{"compound": "a-As2Se3", "system": "one NH3 molecule, at the bottleneck in one periodic cell, closest contact 2.57 Å between H of the gas and Se of the glass, opening centred 2.03 Å from the nearest atom of the undisturbed structure", "method": "rev-vdW-DF2 on r2SCAN+rVV10 geometries", "remark": "not checked against measurements; a learned potential made the glass; a lower path may be missing", "permeation activation energy EP (maximum along the most favorable pathway through the glass, measured from the free gas) [eV]": 0.27, "ETS − E_min for diffusion (TS: highest point of the easiest path through the glass, min: lowest-energy site) [eV]": 0.87}
{"compound": "interstitial O near the interface of amorphous Al2O3 on amorphous InGa3Zn2O8", "system": "0.2 Å into the amorphous Al2O3 from interface 1, bonded to 1 Ga + 1 O at charge +1, bonded to 2 Ga + 1 Zn at charge -2", "method": "HISS", "remark": "one site in one model; a metastable level in HSE06; its depth differs with its charge; the same calculation in HSE06 missed its lab check", "thermodynamic transition level ε(0/-1) relative to the valence band maximum of amorphous InGa3Zn2O8 [eV]": 3.10, "thermodynamic transition level ε(-1/-2) relative to the valence band maximum of amorphous InGa3Zn2O8 [eV]": 2.47}
{"compound": "(-111)-oriented monoclinic HfO2 after surface hydroxylation (2.3 × 10¹⁴ terminal and 2.3 × 10¹⁴ bridging OH groups/cm²)", "system": "surface O atom (bonded to 3 Hf, and to N of the adsorbate; 1.2 Å below the adsorbate-free surface's top heavy atom) beside intact adsorbed NH, at a coverage of 0.76/nm²", "method": "PBEsol ΔSCF on r2SCAN+rVV10 geometries", "remark": "its lab check passed, but had no case like this", "O 1s binding energy (referenced to the vacuum level of the adsorbate-free surface, calibrated to one measured line) [eV]": 537.30, "XPS chemical shift of O 1s from the substrate component [eV]": 1.95}
{"compound": "single O vacancy near where HfO2 meets the Ga-terminated (001) face of GaAs", "system": "0.1 Å into the GaAs from interface 1, the upper cation-terminated (001) face of GaAs against HfO2, total charge 0, reaction: the O vacancy + H2 → 2 H on its cations", "method": "r2SCAN+rVV10", "remark": "one path at one site in one model; not checked against measurements", "energy change from the isolated neutral site and gaseous H2 to the initial state [eV]": 0.27, "ΔETS vs. neutral site + H2(g) [eV]": 1.71}
{"compound": "the reaction N2O* → N2* + O* on Ir(111) precovered with 1.9 (MeCp) per nm²", "system": "1.61 nm² cell", "method": "RPBE//rev-vdW-DF2", "remark": "the clean surface's cell may differ in width", "transition-state energy relative to that on the clean surface, both referenced to the gas phase [eV]": -0.12}
{"compound": "inward migration of O at the ScSi(010) surface with Sc termination", "system": "axes c < a < b, 1.7 O atoms/nm², from the most stable surface site to the most stable site within 2.15 Å below the surface", "method": "RPBE + harmonic transition-state theory on rescaled rev-vdW-DF2 geometries and vibrations", "remark": "not checked against measurements; run without spin, though it may be magnetic", "log₁₀(k/s⁻¹) at 200 °C": -13.3, "log₁₀(k/s⁻¹) at 300 °C": -8.8, "log₁₀(k/s⁻¹) at 400 °C": -5.6}
{"compound": "Rh", "space_group": "No. 225", "system": "cleavage along a (111) plane doped with Co at Rh sites, 1 Co per 4 primitive in-plane unit cells (planar density 4.0 × 10¹⁴ cm⁻²), electrically neutral cell, fracture plane between layers initially 2.19 Å apart", "method": "RPBE on rescaled r2SCAN geometries", "remark": "not checked against measurements", "change in rigid work of separation per Co atom relative to the pure crystal [eV]": 0.04, "rigid-block cohesive strength estimated at the separation of maximum traction in r2SCAN [GPa]": 29.4, "peak traction change Δσ_max/σ_max,0 relative to the pure crystal (estimated at the r²SCAN peak opening) [%]": -1.3}
{"compound": "bulk crystalline MgF2", "space_group": "P42/mnm", "system": "etch reaction MgF2(s) + 2 PEt3(g) → MgF2(PEt3)2(g)", "method": "ωB97M-V//r2SCAN+rVV10", "remark": "only r2SCAN+rVV10 has a lab check's verdict", "ΔE_overall per atom removed [eV]": 2.14}
{"compound": "added oxygen atom in amorphous W2C", "system": "saddle point that sets the percolation threshold energy in one cell, nearby W at 1.91, 1.93 and 1.96 Å, not ZPE-corrected", "method": "r2SCAN", "remark": "not checked against measurements; a most stable site has a host atom moved to another place, and a lower one may have been missed; for H in metallic glasses such barriers are mostly above the measured ones; a learned potential made the glass", "activation energy of the diffusion coefficient [eV]": 3.47}
{"compound": "O_i near the SiO2/4H-SiC(11-20) interface", "system": "a-SiO2, 0.8 Å from interface 1, bonding 2 Si (charge 0) / 2 Si (charge -2), EF = Ev of 4H-SiC, vs. the O2 molecule", "method": "HISS", "remark": "one site in one model; includes a wider rearrangement of the stack; the defect moves or rebonds away from this site; not converged with the cell's size; its depth differs with its charge; not checked against measurements", "ΔEf, charge state -2 [eV]": 3.96}
{"compound": "ZB GaAs", "system": "defect pair of a N dopant on an As site and H in an interstitial position, charge 0, C3v symmetry, atom: the defect's H, with 1 N as neighbours", "method": "r2SCAN", "largest principal self-force constant with all other atoms frozen [eV/Å²]": 28.9, "self-force constant along the middle principal axis with the rest of the lattice frozen [eV/Å²]": 3.31, "smallest eigenvalue of the on-site force-constant matrix with all other atoms held fixed [eV/Å²]": 3.31, "H − D isotopic difference in harmonic zero-point vibrational energy (ZPVE) [meV]": 83}
{"compound": "amorphous oxide with a metal composition of In:Ga:Zn = 1:4:1", "system": "In atom (bonded to 5 O; 3.96 Å from the defect) at interstitial H (charge +1; as a hydroxyl; nearest metals Ga at 2.4 Å, In at 2.8 Å, Ga at 2.8 Å, Ga at 3.0 Å and In at 3.1 Å)", "method": "HSE06 on r2SCAN geometries", "remark": "such values missed their lab check, which had only other elements; a learned potential made the glass", "C_Q(¹¹⁵In) [MHz]": 417}